added Y atom in a-HfO2, EF halfway between the valence and conduction band edges / PBEsol on r2SCAN geometries (remark: not checked against measurements; a learned potential made the glass) / stable charge state q: 3 e
monoclinic HfO2, (O_i–H_i) defect complex, total spin moment of 1 μB in the -2 charge state and 0 μB in the -3 charge state, with a metastable structure in the -3 charge state / DD-r2SCAN (remark: one charge is never the lowest (negative U); the pair isn't bound at some charges; such values missed their lab check) / structural relaxation energy of the q = -2 state from the atomic positions of the q = -3 state: 2.75 eV
SiO2(101) surface (α-cristobalite) bearing 4.9 OH/nm² as single silanols, reaction O-Co(C5H5)* + H2O2 → O-Co(OOH)* + CpH (co-reactant's ligand exchange; following O-H* + CoCp2 → O-Co(C5H5)* + CpH; the grafted Co is bonded to one O and one OH of the surface), 1.63 nm² supercell / r2SCAN+rVV10 (remark: the reference surface isn't in its lowest form; the reference surface relaxed to a lower form; the surface rearranged as it relaxed) / zero-point vibrational contribution to the activation energy out of the adsorbed precursor state: -0.19 eV / zero-point energy correction to the transition-state energy relative to the separated reactants: -0.08 eV / ZPE(adsorbed state before reaction) − ZPE(separated reactants): 0.11 eV / zero-point vibrational energy (ZPVE) correction to the reaction energy between separated reactants and separated products: -0.01 eV
interfacial N dangling bond backed by three Ga, with F added, in Al2O3/GaN(0001), distance from interface 2 1.2 Å, within GaN, (000-1) N-face in contact with Al2O3 / DFT-r2SCAN (remark: one site in one model; the site was built around H, so may be tight; a lower structure may be missing; the passivant doesn't stay bonded at the defect; the defect moves or rebonds away from this site; its depth differs with its charge; not checked against measurements) / energy gained by moving F from an interstitial site 5.1 Å into GaN to the bound site, EF at the gap centre of GaN: 2.61 eV / binding energy of F (positive for bound) referenced to the F interstitial 5.1 Å deep in GaN, EF at the conduction-band minimum of GaN: 2.61 eV
step Ir(CH2CHCH2)3* + O* → Ir(CH2CHCH2)2* + CH2CH(CH2)O* on Ir(211) with a preadsorbed O coverage of 7.7 nm⁻², supercell area of 1.82 nm² / r2SCAN+rVV10//rev-vdW-DF2 (remark: the same calculation in rev-vdW-DF2 missed its lab check on clean surfaces' barriers; the barrier may be too low, as DFT didn't follow the whole path; DFT didn't follow the whole path) / transition-state energy relative to the separately adsorbed reactants: 2.52 eV
Si, (C_i–Sb_Si) defect complex, total magnetization (μB): 1 for q = 0, 0 for q = -1 / DD-r2SCAN / (0/1-) charge transition level above the VBM: 1.06 eV / (0/1-) charge transition level below the CBM: 0.09 eV
reaction RhCp(CO)2* → Rh(CO)2* + (Cp)* on Rh(211) precovered with 7.9 O per nm², supercell area of 1.78 nm² / r2SCAN+rVV10//rev-vdW-DF2 (remark: the same calculation in rev-vdW-DF2 missed its lab check on clean surfaces' barriers; the layer rearranges into a higher form than its reference, and a lower one may exist; the slab's lower magnetic state isn't used; the clean surface's value is doubtful) / change in transition-state energy from the clean surface, with both energies relative to the gas: 2.85 eV
gaseous Ga(CF3)3, name: tris(trifluoromethyl)gallium / binary-encounter-Bethe (BEB) theory on G0W0 levels//ωB97X-D3(BJ) (remark: this method missed its lab check) / total electron ionization (EI) cross-section maximum: 17.4 Å²
Sb_2O≡Ga• centre near the interface of Al2O3 on Ga-terminated GaSb(001), 0.2 Å into the GaSb from interface 1, the upper cation-terminated (001) face of GaSb against Al2O3, total charge 0, reaction: Ga• + H2 → Ga-H + H / HISS (remark: one path at one site in one model; not checked against measurements) / ΔE_rxn (separated reactants → separated products): 1.49 eV
amorphous Al2O3 with 7.2 F per nm², surface Al atom (bonded to 4 O and F, and to F of the adsorbate; 3.2 Å below the adsorbate-free surface's top heavy atom) beside reacted F2 (split into 2 × F (on Al)), coverage 0.90 per nm² / r2SCAN ΔSCF on r2SCAN+rVV10 geometries (remark: its lab check passed, but had no case like this; one small patch, and a learned potential made the glass; the surface is metastable, as it has a lower form; its calibration, in a metal, may not carry over; other products may be lower) / EB(Al 2p3/2) (adsorbate-free surface E_vac = 0, calibrated to one experimental line): 80.97 eV
excess argon atom in a-WSi2, in one cell, at the most stable site, with nearby atoms Si 2.72, Si 2.78, Si 2.86, Si 2.92, Si 3.05, Si 3.13, Si 3.37, W 3.37, Si 3.40, Si 3.42, Si 3.43, W 3.44, W 3.63, W 3.70, W 3.72, W 3.73, W 4.07, W 4.19 Å away, without zero-point energy / PBEsol on rescaled r2SCAN geometries (remark: not checked against measurements; a site's energy may be too low, if the glass itself settled; a most stable site has a host atom moved to another place, and a lower one may have been missed; a learned potential made the glass) / insertion energy at the most favourable site per atom, with respect to Ar gas: 3.46 eV
rutile GeO2 [P42/mnm], vanadium (V, which isn't a vacancy) on Ge's site, net spin 1 μB at charge 0 and 2 μB at charge -1 / HISS (remark: such values missed their lab check) / PL band width W(0 K) for electron capture by the 0 state: 0.68 eV / full width at half maximum of the emission band at 0 K for hole capture at charge -1: 0.67 eV